monoclinic RuIrS4 [P2_1/c] by revTPSS (remark: doubtful: it includes the strain energy of another functional's geometry) => formation energy from the elements -0.37 eV per atom
NbRhSb [F-43m], (110) surface, 8.7 Å film by HSE06 (remark: doubtful: this k-mesh is coarse for a metal) => VBM depth below vacuum 4.71 eV
tetragonal NiAgAl3 [I4mm], Ge-for-Al substitution (Ge_Al) (next to 4 Ag and 8 Al), 1/15 substitution by r2SCAN => DOS within ~0.4 eV of E_F 0.377 states/eV per atom
L12 TiPt3 [Pm-3m], Gd-for-Ti substitution (Gd_Ti), 1/8 substitution by HSE06 => substitution energy -0.33 eV